{"formula": "orthorhombic (Pca2_1) Hf0.5Zr0.5O2(001) ferroelectric capacitor with N-terminated TiN(111) electrodes at zero bias", "case": "8 cation planes thick, ordered alloy, rock-salt TiN strained to fit the film, abrupt single-domain model, polarization counted from cubic fluorite, with 1 O added for each outermost cation at its top interface, polarized toward the top interface, at the interface that the polarization points toward", "xc": "r2SCAN+rVV10", "remark": "not checked against measurements; an electrode reconstructed; the film reconstructed here", "areal density of contacts from the film's O to the electrode's Ti [per nm²]": 18.9, "shortest length of contacts from the film's O to the electrode's Ti [Å]": 1.80, "mean length of contacts from the film's O to the electrode's Ti [Å]": 2.01, "areal density of contacts from the film's Hf to the electrode's N [per nm²]": 1.3, "shortest length of contacts from the film's Hf to the electrode's N [Å]": 2.86, "mean length of contacts from the film's Hf to the electrode's N [Å]": 2.86}